Calculated properties

When Li<sub>2</sub>HgHF<sub>6</sub> (#12) is calculated with DFT (PBEsol), the formation energy from the elements is -1.98 eV/atom. We ran r2SCAN+rVV10 on MnNiSe<sub>2</sub>S<sub>2</sub> (#8) (remark: doubtful: it includes the strain energy of another functional's geometry) and found that its formation energy from the elements is -0.53 eV/atom. When Zr4PtCu (I422) is calculated with rev-vdW-DF2 (remark: doubtful: it includes the strain energy of another functional's geometry), the formation energy from the elements is -0.48 eV/atom. We ran BLYP on Fe4Co4PtNi (Amm2) (remark: doubtful: it includes the strain energy of another functional's geometry) and found that its formation energy from the elements is 0.02 eV/atom. When SrRbCl2Br (P4/mbm) is calculated with rMS-RPBEl (remark: doubtful: it includes the strain energy of another functional's geometry), the formation energy from the elements is -2.18 eV/atom. When Ti<sub>3</sub>GaC (#12) is calculated with PET-MAD-S 1.6 (machine-learned potential), the formation energy from the elements is -0.72 eV/atom. When a sheet of MgSnO2 (Pmm2) (1 layer) is calculated with DFT (LDA), the formation energy from the elements is -2.05 eV/atom. When Sr<sub>3</sub>Ga<sub>2</sub>As<sub>4</sub> (#12) is calculated with DFT (PBEsol), the formation energy from the elements is -0.82 eV/atom. We ran DFT (r2SCAN) on UFe2Si2 (I4/mmm) (remark: doubtful) and found that its formation energy from the elements is -0.44 eV/atom. We ran mBEEF on PdGeS<sub>2</sub>Se (#12) (remark: doubtful: it includes the strain energy of another functional's geometry) and found that its formation energy from the elements is -0.41 eV/atom. We ran SevenNet-l3i5+D3(BJ) (machine-learned potential) on Cd5Se2STe2 (Imm2) and found that its formation energy from the elements is -0.49 eV/atom. When HfNbSn2S8 (Pm) is calculated with r2SCAN+D3(BJ), the formation energy from the elements is -1.03 eV/atom. When Rb<sub>2</sub>ThAg<sub>2</sub>Se<sub>4</sub> (#12) is calculated with SevenNet-l3i5 (machine-learned potential), the formation energy from the elements is -1.14 eV/atom. When H<sub>4</sub>NI (#129) is calculated with RPA@r2SCAN, the formation energy from the elements is -0.45 eV/atom. Experiment gives H4NI (Fm-3m) a formation enthalpy of -0.3479 eV/atom (298 K). When Nb7Ir6 (R-3m) is calculated with hybrid DFT (HSE06) (remark: doubtful: it includes the strain energy of another functional's geometry), the formation energy from the elements is -0.60 eV/atom. We ran vdW-DF2 on CdHg<sub>2</sub>SSe<sub>2</sub> (#36) (remark: doubtful: it includes the strain energy of another functional's geometry) and found that its formation energy from the elements is -0.16 eV/atom. When Hf<sub>3</sub>TiS<sub>8</sub> (#166) is calculated with r2SCAN+SOC (remark: doubtful: it includes the strain energy of another functional's geometry), the formation energy from the elements is -1.73 eV/atom. We ran DFT (PBEsol) on Hf<sub>2</sub>AgZn<sub>2</sub> (#127) and found that its formation energy from the elements is -0.17 eV/atom. When PtNiCo2B4 (Cm) is calculated with PET-OMat-S (machine-learned potential), the formation energy from the elements is -0.17 eV/atom. We ran r2SCAN+rVV10 on FeRh<sub>5</sub>Ga<sub>4</sub> (#123) and found that its formation energy from the elements is -0.65 eV/atom. When Ta<sub>5</sub>Nb<sub>3</sub>O<sub>12</sub> (#1) is calculated with SevenNet-l3i5+D3(BJ) (machine-learned potential), the formation energy from the elements is -2.35 eV/atom. We ran DFT (PBEsol) on HoVO4 (I41/amd) (remark: doubtful: the run may have ended in a false, metastable or unconverged electronic or spin state) and found that its formation energy from the elements is -2.97 eV/atom. We ran DFT (PBEsol) on RhPdZnGa (#99) and found that its formation energy from the elements is -0.62 eV/atom. We ran DFT (r2SCAN) on Cs<sub>2</sub>NaTiCl<sub>6</sub> (#225) (remark: doubtful: the run may have ended in a false, metastable or unconverged electronic or spin state) and found that its formation energy from the elements is -2.16 eV/atom. When Ag<sub>7</sub>Cu<sub>2</sub> (#12) is calculated with DFT (r2SCAN), the formation energy from the elements is 0.05 eV/atom. When SrS<sub>2</sub>O (#41) is calculated with DFT (PBEsol), the formation energy from the elements is -1.12 eV/atom. We ran DFT (PBEsol) on Mo<sub>2</sub>Co<sub>3</sub>Pt<sub>4</sub> (#12) and found that its formation energy from the elements is -0.19 eV/atom. When Zr2Nb2Pd (I4/mmm) is calculated with MACE-MPA-0 (machine-learned potential), the formation energy from the elements is -0.32 eV/atom. We ran r2SCAN+SOC on Y<sub>2</sub>Pt<sub>2</sub>In (#127) and found that its formation energy from the elements is -1.17 eV/atom. We ran DFT (r2SCAN) on Sc<sub>8</sub>AsP<sub>3</sub>Se<sub>4</sub> (#166) and found that its formation energy from the elements is -1.85 eV/atom. We ran PET-MAD-S 1.6 (machine-learned potential) on SrCuZn2Ga (Imm2) and found that its formation energy from the elements is -0.29 eV/atom. We ran MACE-MPA-0 (machine-learned potential) on ScGaO<sub>3</sub> (#185) and found that its formation energy from the elements is -2.86 eV/atom.